Calculated properties

DFT (r2SCAN) predicts that silicon on the aluminum site (Si_Al) (site 1 of 3) in Ca2IrPt3Al4 in C222, #21 (1 in 12) has a substitution energy of 0.4 eV. DFT (r2SCAN) predicts that SrTeH6 in C2/m, #12 (remark: doubtful) has a hole mass (harmonic mean over directions) of 0.610 m_e. DFT (PBEsol) predicts that Y3PtAl3Ge2 in P-62m, #189 (remark: without LO-TO splitting) has a highest zone-center phonon frequency of 341 cm⁻¹. PET-OMat-S (machine-learned potential) gives Nb3GeC in Cmcm, #63 a volume of 15 Å³ per atom. hybrid DFT (HSE06) gives the (100) surface of CsK2AsO4 in I-42m (12.7 Å film) an electron affinity of 1.6 eV. DFT (LDA) predicts that nickel on the boron site (Ni_B) in tusionite (MnB2SnO6) (1 in 8) (remark: doubtful: the moment doesn't fit the electron count, so bands are partly filled on this k-mesh) has a net spin moment of the cell of 19.3 μB and a largest spin moment on one atom of 4.414 μB. evGW@r2SCAN gives Si substituting for B (site 3 of 5) in AlB5N6 in P3m1 (5% Si) (remark: doubtful) a calculated widest gap near the Fermi level of 1.600 eV. DFT (r2SCAN) gives Hf5Zr3N4 in Cm a formation energy of -1.4 eV per atom.